Calculated properties

[r2SCAN] Pd2CuIn (P4/mmm): a-axis length = 4.063 Å, length of lattice vector c = 3.711 Å, density ρ = 10.61 g/cm^3, average distance from each atom to its closest neighbor = 2.751 Å
[MEAM (force field)] V5Pd (Cmmm), uniaxial [001] strain of -2.25%, laterally clamped (remark: doubtful: it relaxed to a cell whose proportions differ from the given one's by over 8%): total energy per atom referenced to zero strain = 4.390 meV per atom, σ (uniaxial, tension positive) = -4.585 GPa